Simulation summary

At the r2SCAN+rVV10 level, Bi2 Sb1 Se4 (No. 12) shows an average Bi Bader charge of 1.03 e, an average Sb Bader charge of 0.84 e and an average Se Bader charge of -0.73 e.